Computed values

MS1 predicts that ordered Sn<sub>2</sub>CTe<sub>0.5</sub>Se<sub>0.5</sub> (P-6m2) has a formation energy per atom of 0.67 eV/atom.
SCAN+rVV10 predicts that Ta<sub>3</sub>Si<sub>4</sub>Ge<sub>2</sub> (C2) (remark: doubtful: it includes the strain energy of another functional's geometry) has a formation energy per atom of -0.36 eV/atom.
GGA-PBEsol predicts that Fe<sub>6</sub>Co<sub>2</sub>Pt<sub>3</sub>Ni (Amm2) has a formation energy per atom of -0.08 eV/atom.
GGA-PBEsol predicts that Hf<sub>2</sub>TiPd<sub>2</sub>Ni<sub>2</sub>Sb<sub>4</sub> (Pm) has a formation energy per atom of -0.58 eV/atom.
r²SCAN gives TiNbCo<sub>4</sub> (R3m) (remark: doubtful) a formation energy per atom of -0.15 eV/atom.
SevenNet-l3i5 (machine-learned potential) predicts that SnNi<sub>3</sub>Au<sub>3</sub>In<sub>3</sub> (P3m1) has a formation energy per atom of -0.04 eV/atom.
r²SCAN predicts that SrIn<sub>3</sub> (Pm-3m) has a formation energy per atom of -0.38 eV/atom.
optB88-vdW gives Ti<sub>2</sub>NbGa<sub>2</sub> (P4/mbm) (remark: doubtful: it includes the strain energy of another functional's geometry) a formation energy per atom of -0.37 eV/atom.